O-vacancy defect in an a-Sn-Zn-O film composition of Sn:Zn = 1:2 (atomic), averaged over 4 sites, each O site surrounded by 2 Sn + 2 Zn, Fermi level at the conduction band minimum, referenced to ½O2 | HSE (remark: a learned potential made the glass; not checked against measurements) | formation energy (charge +2) 2.99 eV